DFT results

Crystal & Case & Method & Remark & Initial-state indium 1s core-electron binding energy minus its mean value in the film without defects [eV] & ΔE$_{B}$(In 1s, initial state) with respect to the same site in the defect-free cell [eV] \\
\hline
InGaZnO$_{4}$ with an amorphous structure & In atom (bonded to 6 O; to 5 O without the defect; 3.39 Å from the defect) at interstitial H (charge +1; as a hydroxyl; nearest metals Ga at 2.4 Å, Zn at 2.5 Å, Zn at 2.7 Å, Zn at 2.8 Å and Ga at 2.9 Å) & r2SCAN & not checked against measurements; a learned potential made the glass; includes a lasting rearrangement of the glass; without the cell's charged background, about 0.2 eV higher per unit of positive charge; with the core hole its sign may differ & 0.09 & 0.12 \\